Calculated properties

Crystal  Case  Theory  Remark  Static permittivity perpendicular to c (at fixed strain)  Static permittivity along c (at fixed strain)
Zn/Si co-substituted wurtzite AlN with cation-site fractions of 8.33% Zn and 8.33% Si  (0001)-oriented film at -3% biaxial strain, single Al40Zn4Si4N48 special quasirandom structure  r²SCAN+rVV10  not checked against measurements  7.70  9.05
wurtzite Al0.67Sc0.33N with Y on 16.7% of the cation sites  (0001) film at -3% biaxial strain, one quasi-random Al24Sc16Y8N48 cell  PBEsol  not checked against measurements  11.07  14.29
wurtzite AlN with Ti on 8.33% of the cation sites and C on 8.33% of the anion sites  no applied stress, one SQS realization with cell contents Al44Ti4C4N44  LDA  -  9.01  11.39
wurtzite ZnO with Mg on 33.3% of the cation sites  (0001) film at 0% biaxial strain, one quasi-random Zn32Mg16O48 cell  PBEsol  not checked against measurements  7.99  9.02
wurtzite AlN doped with 8.33% Sc on the cation sites  (0001)-oriented film at -3% biaxial strain, single Al44Sc4N48 special quasirandom structure  r²SCAN  not checked against measurements  7.84  9.28
wurtzite Al0.67Sc0.33N doped with 8.33% B on the cation sites  no applied stress, one SQS realization with cell contents Al28Sc16B4N48  r²SCAN+rVV10  -  10.11  16.86
wz-GaN with Sc on 33.3% of all cation sites, ordered into alternate cation layers along c  Ga32Sc16N48 supercell, zero stress  LDA  not checked against measurements  11.22  12.66
wurtzite GaN with Sb on 25% of the cation sites  stress-free, one quasi-random Ga36Sb12N48 cell  r²SCAN+rVV10  not checked against measurements  21.72  18.76
wurtzite Al0.75Sc0.25N with Si on 6.25% of the cation sites and compensating vacancies on 2.08% of the cation sites  (0001) film at +2% biaxial strain, one quasi-random Al32Sc12Si3N48 cell  r²SCAN+rVV10  not checked against measurements  9.59  13.52
wurtzite Al0.75Sc0.25N with B on 8.33% of the cation sites  stress-free, one quasi-random Al32Sc12B4N48 cell  r²SCAN+rVV10  -  9.71  12.14
wurtzite AlN with Sr on 12.5% of the cation sites and Si on 12.5% of the cation sites  stress-free, one quasi-random Al36Sr6Si6N48 cell  LDA  -  9.81  10.72
wurtzite AlN doped with 33.3% La on the cation sites  (0001)-oriented film at 0% biaxial strain, single Al32La16N48 special quasirandom structure  r²SCAN+rVV10  not checked against measurements  16.01  17.79
wurtzite AlN doped with 41.7% Sc on the cation sites  (0001)-oriented film at +3% biaxial strain, single Al28Sc20N48 special quasirandom structure  r²SCAN  not checked against measurements  10.32  19.53
wurtzite AlN with Li on 2.08% of the cation sites and Si on 4.17% of the cation sites  stress-free, one quasi-random Al45Si2LiN48 cell  HSE06  -  7.82  9.30
wurtzite GaN doped with 33.3% In on the cation sites  (0001)-oriented film at +1% biaxial strain, single Ga32In16N48 special quasirandom structure  r²SCAN  not checked against measurements  11.12  12.15
wurtzite Al0.75Sc0.25N with Ga on 16.7% of the cation sites  (0001) film at +1% biaxial strain, one quasi-random Al28Sc12Ga8N48 cell  PBEsol  not checked against measurements  10.06  13.44